Within GGA-PBEsol, AuInO2 in R-3m is found to have a formation energy of -1.0 eV/atom.
Within PET-MAD-S 1.6 (machine-learned potential), Cd3Te2Cl2 in I213 is found to have a volume of 30 Å³/atom.
ScPt2Zn3 in Cmmm was studied in r²SCAN, where its lattice constant a equals 5.111 Å, its lattice constant b equals 8.830 Å, its lattice constant c equals 4.284 Å, its density equals 10.84 g/cm³, its mean distance to the nearest neighbour equals 2.632 Å and its mean distance from Sc to its 6 nearest neighbours equals 2.947 Å.
Within GGA-PBEsol, Ti6WO12 in R-3 (remark: doubtful: two programs disagree under PBEsol) is found to have a largest spin moment on one atom of 0.974 μB.
Within GGA-PBEsol, MgAl2SnO6 in R3 is found to have a hole mass (harmonic mean over directions) of 1.757 m_e, a shear modulus (Hill average) of 110.4 GPa, a Young's modulus (Hill average) of 277.9 GPa, an elastic constant C11 of 373.3 GPa and an elastic constant C12 of 143.4 GPa.
La2BCl in R-3m was studied in r²SCAN, where its density equals 5.171 g/cm³, its mean distance to the nearest neighbour equals 2.883 Å, its lattice constant a equals 4.123 Å, its lattice constant c equals 21.21 Å and its mean distance from the B site to its 6 nearest neighbours equals 2.791 Å.
Within GGA-PBEsol, KAlSi in P63/mmc is found to have a volume of 28 Å³/atom.
Within r2SCAN+rVV10, Ga3B2Sb5 in R3m is found to have a calculated band gap of 0.0 eV.